* amorphous oxide with a metal composition of In:Ga:Zn = 3:1:2, Zn atom (bonded to 4 O; 2.47 Å from the defect) at interstitial H (charge +1; as a hydroxyl; nearest metals Zn at 2.3 Å, Zn at 2.5 Å, Zn at 2.5 Å, In at 2.6 Å and In at 2.7 Å): DFT-r2SCAN (remark: such values missed their lab check; a learned potential made the glass) ⁶⁷Zn quadrupole coupling constant (C_Q) 24.7 MHz, quadrupolar asymmetry 0.72
* the gas-phase dissociative electron attachment e⁻ + AlClI → AlCl⁻ + I: CCSD(T)//ωB97X-D3(BJ) (remark: not checked against measurements) thermodynamic threshold energy at 0 K 1.34 eV
* wurtzite AlN [P63mc], C on N's site next to Ti on Al's site, in its lowest form at each charge: DD-r2SCAN (remark: its two charges lie on unlike sites or axes; not checked against measurements) (0/-) charge transition level above the VBM 5.16 eV, pressure coefficient of the energy separation from the VBM up to the (0/-1) level 19 meV/GPa, ∂(E_CBM − ε(0/-1))/∂P 24 meV/GPa
* amorphous oxide with a metal composition of In:Ga:Zn = 4:2:3, H atom (neighbours Zn at 1.80 Å (which has 4 O), In at 2.04 Å (5 O); nearest O at 2.31 and 2.46 Å) at interstitial H (charge 0; as H on metal; nearest metals Zn at 1.8 Å, In at 2.0 Å, Zn at 3.1 Å, In at 3.1 Å and Zn at 3.1 Å): DFT-r2SCAN (remark: a learned potential made the glass; the structure isn't a minimum in HSE06; this form is never the stable one in HSE06) s-like net spin within the atom's PAW radius 0.154 electrons
* hydrogenated amorphous silicon (a-Si:H) containing 10% hydrogen (H12Si108 supercell), reaction Si-H + H2 → Si-H + H2 of one molecule with one Si-H bond, at one 1.5 Å bond picked for a low product, with the attacked Si bonded to 1 H and 3 Si, and the leaving H to 1 Si: transition-state theory on r2SCAN+rVV10 (remark: not checked against measurements; a learned potential made the glass; other bonds change too; some cells of the glass have a lower form; counted from a lower form of the glass; no tunnelling or back reaction) log10 of the number of reactions per bond per second at 400 °C when equilibrated with the gas at 1 bar -11.1, log10 of the number of reactions per bond per second at 900 °C when equilibrated with the gas at 1 bar -3.3
* WN [Pm-3m], neutral N vacancy, removed N referred to the pure element: r2SCAN+rVV10 on rescaled r2SCAN geometries (remark: not checked against measurements) formation enthalpy 3.27 eV
* WOBr → WO + Br (gas phase): r2SCAN-D4//ωB97X-D3(BJ) (remark: not checked against measurements; a ground state's spin is unsure) D_0 4.36 eV
* oxygen-deficient tetragonal Hf0.25Zr0.75O2 (P42/nmc), 1.56% of O sites vacant with no charge compensation, fully relaxed, single Zr24Hf8O63 SQS: DFT-r2SCAN (remark: not checked against measurements) shortest lattice parameter of the pseudocubic cell 5.082 Å, intermediate pseudocubic lattice constant 5.082 Å, long-axis lattice parameter of the pseudocubic cell 5.215 Å
* one extra H2O molecule (intact or dissociated into two OH groups) in low-density a-InGaZnO4 (5.24 g/cm³), at a site beside a void where it rests at charge 0 as two hydroxyls, with O bonded to Zn at 2.04 Å, In at 2.21 Å, Zn at 2.27 Å, and O bonded to Zn at 1.98 Å, In at 2.15 Å, Fermi level at the conduction band minimum, against water vapour: DD-PBE0 (remark: a learned potential made the glass; not checked against measurements, and a related check on crystals missed; without dispersion; one site in one model) E_f (q = 0) -1.27 eV
* gaseous Ru(cymene)(chd), chd: 1,3-cyclohexadiene, cymene: p-cymene: ωB97X-D3(BJ) net dipole moment 2.34 D
* B in place of one Rh atom 0.8 Å below the Si-terminated MnP-type RhSi(011) surface, axes b < a < c, B relaxes off the site: RPBE on rescaled rev-vdW-DF2 geometries (remark: the same calculation in rev-vdW-DF2 missed its lab check on pure metals) E_form(B_Rh) with respect to BH3(g) − 3/2 H2(g) and solid Rh 2.11 eV, E_seg (vs. equivalent site 3.3 Å deep, negative when this site is preferred) -0.52 eV
* gas-phase reaction Sr(OiPr)2 → Sr(OH)(OiPr) + propene: transition-state theory on r2SCAN-D4//PBE0-D3(BJ) (remark: not checked against measurements) log10 k∞ (s⁻¹) at 200 °C -14.5, log10 k∞ (s⁻¹) at 300 °C -9.6, log10 k∞ (s⁻¹) at 400 °C -6.2
* hydroxylated monoclinic ZrO2(-111), with 4.5 bridging OH per nm², bis(cyclopentadienyl)ruthenium adsorbed, 1.33 nm² cell: transition-state theory on ωB97M-V//r2SCAN+rVV10 (remark: not checked against measurements) kB T² d ln k_des/dT for molecular desorption at 250 °C 0.83 eV, log10 k_des (k_des in s⁻¹) for desorption of the intact molecule at 150 °C 6.7, log10 k_des (k_des in s⁻¹) for desorption of the intact molecule at 250 °C 8.6, log10 k_des (k_des in s⁻¹) for desorption of the intact molecule at 350 °C 9.9, log10 k_des (k_des in s⁻¹) for desorption of the intact molecule at 450 °C 10.8
* F* on clean β-Ga2O3(010), adsorbate surface density 0.73 × 10¹⁸ m⁻²: r2SCAN+rVV10 (remark: the gap nearly closes, so it's sensitive to the cell and method; the surface is metastable, as it has a lower form) non-local van der Waals contribution to the adsorption energy -0.05 eV, change in zero-point vibrational energy on adsorption 0.06 eV, top harmonic vibrational wavenumber of the adsorbate 432 cm^-1
* gas-phase elimination of atomic hydrogen from TaH2F2⁺ yielding TaHF2⁺: ωB97M-V//ωB97X-D3(BJ) (remark: not checked against measurements) dissociation energy D_0 3.12 eV
* GaN(0001), with OH on three in four of the top Ga atoms and H2O on the rest, band of the Ga-O stretch of OH bonded to Ga (mixed with the torsion of OH bonded to Ga; motion of the slab's own bonds; 10 modes per cell), 1.0 nm² cell: rev-vdW-DF2 (remark: not checked against measurements; the slab has an unscreened polarization field) IR intensity per cell with the field normal to the surface 130 km/mol